## Ca$_4$In$_3$Ge$_4$ (C2/m, monoclinic)
r2SCAN, for the best-conducting or the mean polarisation results
remark: above a zero of ε1 at 0.57 eV that is too damped to count
lowest plasmon energy (best-conducting or mean polarization): 12.94 eV

## Rh$_2$HfSi (Fm$\bar{3}$m, cubic)
r2SCAN, for the best-conducting or the mean polarisation results
remark: above a zero of ε1 at 0.95 eV that is too damped to count
lowest plasmon energy (best-conducting or mean polarization): 15.98 eV

## MgTa$_3$Fe$_8$ (P3m1, trigonal)
r2SCAN, for the best-conducting or the mean polarisation results
remark: above a zero of ε1 at 0.38 eV that is too damped to count
lowest plasmon energy (best-conducting or mean polarization): 19.80 eV

## Pt$_3$Pb$_2$Te$_2$ (R$\bar{3}$m, rhombohedral)
r2SCAN, for the best-conducting or the mean polarisation results
remark: above a zero of ε1 at 0.89 eV that is too damped to count
lowest plasmon energy (best-conducting or mean polarization): 13.79 eV

## GaTi3N2 (P63/mmc), wavelength: 633, thickness: 10
r2SCAN, for the best-conducting or the mean polarisation results
remark: above a zero of ε1 at 0.34 eV that is too damped to count
lowest plasmon energy (best-conducting or mean polarization): 15.32 eV

## Pr2AgSi3 (Imm2)
r2SCAN, for the best-conducting or the mean polarisation results
remark: above a zero of ε1 at 0.82 eV that is too damped to count
lowest plasmon energy (best-conducting or mean polarization): 13.93 eV

## Pt$_2$In$_3$ (P$\bar{3}$m1, trigonal), wavelength: 633, thickness: 10
r2SCAN+rVV10, for the best-conducting or the mean polarisation results
remark: above a zero of ε1 at 1.48 eV that is too damped to count
lowest plasmon energy (best-conducting or mean polarization): 12.30 eV

## Cu$_3$In (P6$_3$/mmc, hexagonal), wavelength: 633, thickness: 10
PBEsol, for the best-conducting or the mean polarisation results
remark: above a zero of ε1 at 2.33 eV that is too damped to count
lowest plasmon energy (best-conducting or mean polarization): 12.70 eV

## UHf$_4$N$_6$ (Cmcm, orthorhombic)
r2SCAN+rVV10, for the best-conducting or the mean polarisation results
remark: above a zero of ε1 at 2.30 eV that is too damped to count
lowest plasmon energy (best-conducting or mean polarization): 15.39 eV

## Zr$_3$Si$_2$ (P4/mbm, tetragonal)
r2SCAN, for the best-conducting or the mean polarisation results
remark: above a zero of ε1 at 1.21 eV that is too damped to count
lowest plasmon energy (best-conducting or mean polarization): 17.92 eV

## Hf2NbTc3 (P4/mmm)
r2SCAN+rVV10, for the best-conducting or the mean polarisation results
remark: above a zero of ε1 at 1.55 eV that is too damped to count
lowest plasmon energy (best-conducting or mean polarization): 11.92 eV

## BaPd$_2$Sn (Pnma, orthorhombic)
r2SCAN, for the best-conducting or the mean polarisation results
remark: above a zero of ε1 at 1.11 eV that is too damped to count
lowest plasmon energy (best-conducting or mean polarization): 10.57 eV